When W3S4Se2 (space group Cm, no. 8) is calculated with MACE-MPA-0+D3(BJ) (machine-learned potential), the shear modulus (Hill average) is 41.57 GPa, the Young's modulus (Hill average) is 101.5 GPa and the Poisson's ratio (Hill average) is 0.221.
When Si substituting for Ge in Pd4Al3Ge (space group R3) (1 in 4) is calculated with GGA-PBE, the density of states within about 0.4 eV of the Fermi level is 0.219 states/eV per atom.